DFT results

rev-vdW-DF2 run on α-cristobalite SiO2(101) with 4.9 single silanols per nm², band of the bend of OH bonded to B (mixed with the Si-O stretch of O bonded to B and Si; B-O stretch of O bonded to B and Si; the higher in wavenumber of 2 such; one mode per cell) at the reacting site before the step B-O-H* + HfCl4 → B-O-HfCl3* + HCl (earlier: BCl3 binds at O-H and loses Cl as HCl, then H2O replaces the grafted group's Cl with OH, releasing HCl (twice)), 1.6 nm² cell (remark: not checked against measurements) finished: IIR per cell (E ⊥ surface) = 76 km/mol
rev-vdW-DF2 run on OH-terminated amorphous InGaZnO4 (6.9 OH nm⁻²), band of the O-H stretch of OH bonded to Ga and In (one mode per cell) at the reacting site before the step O-H* + SiH3(NiPr2) → O-SiH3* + HNiPr2, cell area 1.2 nm² (remark: not checked against measurements; one small patch, and a learned potential made the glass) finished: IIR per cell (E ⊥ surface) = 11 km/mol
rev-vdW-DF2 run on dimerized Ge(100)-(2×1) slab with one Ge–SH and one Ge–H bond per dimer (all Ge–SH on the same side of the row), band of the bend of SH bonded to Ge (the lower in wavenumber of 2 such; one mode per cell) at the reacting site before the step S-H* + HfCl4 → S-HfCl3* + HCl, cell area 1.3 nm² (remark: not checked against measurements) finished: IIR per cell (E ⊥ surface) = 0.1 km/mol
r2SCAN+rVV10 run on (0001)-oriented α-Al2O3 with a hydroxylated surface (15.3 bridging OH sites/nm²), band of the bend of OH bonded to two Al (mixed with the rock of CH3 bonded to Si; the lower in wavenumber of 2 such; 6 modes per cell) at the reacting site before the step O-SiMe3* + TiCl4 → O-TiCl3* + SiMe3Cl (earlier: SiMe3(NMe2) binds at O-H and loses NMe2 as HNMe2), cell area 1.4 nm² (remark: not checked against measurements) finished: IIR per cell (E ⊥ surface) = 65 km/mol
rev-vdW-DF2 run on β-Si3N4(0001) surface terminated with 6.0 NH2 and 6.0 NH per nm², band of the Si-N stretch of NH2 bonded to Si (mixed with the antisymmetric Si-N stretch of NH bonded to two Si; 3 modes per cell) at the reacting site after the step N-H* + N-Hf(NH2)3* → (N)2Hf(NH2)2* + NH3 (earlier: HfCl4 binds at N-H and loses Cl as HCl, then NH3 replaces the grafted group's Cl with NH2, releasing HCl (three times)), cell area 1.5 nm² (remark: not checked against measurements; the product may have lower forms; less sure, as it couples to atoms that were held) finished: IIR per cell (E ⊥ surface) = 20 km/mol
r2SCAN+rVV10 run on hydroxylated monoclinic HfO2(-111), with 2.3 terminal OH and 2.3 bridging OH per nm², band of the twist of CH2 bonded to Al and C (mixed with the rock of CH3 bonded to C; one mode per cell) at the reacting site after the step O-H* + AlEt3 → O-AlEt2* + C2H6, 1.3 nm² cell (remark: not checked against measurements; the product may have lower forms) finished: IIR per cell (E ⊥ surface) = 0.5 km/mol
r2SCAN+rVV10 run on Si(110) covered with hydrogen except at the reacting site, band of the bend of SiH bonded to Ge and two Si (2 modes per cell) beside the reacting site before the step SiH2Cl2(g) → SiH2Cl* + Cl* (at two bonded surface atoms (bare Ge and bare Ge)), cell area 1.3 nm² (remark: not checked against measurements) finished: IIR per cell (E ⊥ surface) = 1.8 km/mol
PBEsol run on MgO(111) with a bridging OH density of 13.1 nm⁻², band of the Si-O stretch of O bonded to three Mg and Si (mixed with the symmetric Mg-O stretch of O bonded to three Mg and Si; one mode per cell) at the reacting site after the step O-H* + SiMe3(NMe2) → O-SiMe3* + HNMe2, cell area 0.9 nm² (remark: not checked against measurements; the product may have lower forms; rough, from few k-points) finished: IR intensity per cell summed over both in-plane directions = 0.0 km/mol
PBEsol run on NH2/NH3-terminated AlN(0001) (3:1 ratio, all surface Al atoms capped), band of the Al-N stretch of NH3 bonded to Al (mixed with the motion of the slab's own bonds; wag of NH2 bonded to Al; 5 modes per cell), cell area 1.0 nm² (remark: not checked against measurements; the slab has an unscreened polarization field; rough, from few k-points) finished: IR intensity per cell summed over both in-plane directions = 550 km/mol